TiZr2HfO8 (space group Pm, #6) was studied in HSE06, where its calculated minimum direct energy gap equals 5.181 eV. Within DD-r²SCANH, B3N2As (space group I-4m2) (+0.75% uniaxial strain along [110]) is found to have a calculated minimum direct energy gap of 2.093 eV. Within DD-RSH-CAM, GeBi2Te4 (space group R-3m, #166) is found to have a calculated minimum direct energy gap of 0.815 eV. Measurements on GeBi2Te4 (R-3m) find a band gap of 0.18 eV. CdCa3BaTe5 (space group Cm, #8) (cell parameters taken from BaSrCa3Te5) was studied in rev-vdW-DF2, where its calculated minimum direct energy gap equals 1.346 eV. Al3P2As (space group P3m1, #156) (biaxially strained by +1.5% in the (0001) plane) was studied in TASK, where its calculated minimum direct energy gap equals 3.597 eV. Al2InN3 (space group P-3m1, #164) was studied in B3LYP, where its calculated minimum direct energy gap equals 4.671 eV. Within r²SCAN+D3(BJ), NbOIBr2 (space group C2, #5) is found to have a calculated minimum direct energy gap of 1.470 eV. Within HSE06, GaCuI4 (space group I-4, #82) (pressure: 1 GPa) is found to have a calculated minimum direct energy gap of 3.061 eV.